Calculated properties

nevskite (bismuth monoselenide) (P-3m1), +0.5% biaxial strain in the (0001) plane by r²SCAN+rVV10 → calculated band gap 0.00 eV
tetragonal ScGeGaTe4 (I-4m2) by PET-MAD-S 1.6 (machine-learned potential) → lowest optical phonon at the zone centre (negative if imaginary) -99.59 cm⁻¹
orthorhombic CrNb2Si6 (C222) by DFT-LDA → density of states within about 0.2 eV of the Fermi level 0.423 states/eV per atom
tetragonal NiLaBN (P4/nmm), +1.5% biaxial strain in the (100) plane by DFT (r2SCAN) → density of states within about 0.2 eV of the Fermi level 0.437 states/eV per atom